When a neutral Te-on-S antisite (site 4 of 4) in a sheet of W2MoS4Te2 (27-atom cell) is calculated with r²SCAN (remark: doubtful), the ionization potential is 4.95 eV.